Simulation summary

Within DFT-PBEsol, Gd2Co2SiGe5 (Amm2) is found to have an energy of mixing from GdCoSi3 and GdCoGe3 in the I4mm structure of 12.62 meV/atom, a Poisson's ratio (Hill average) of 0.278, a longitudinal speed of sound in a polycrystal of 4.873 km/s, a transverse speed of sound in a polycrystal of 2.702 km/s and an elastic Debye temperature of 348.9 K.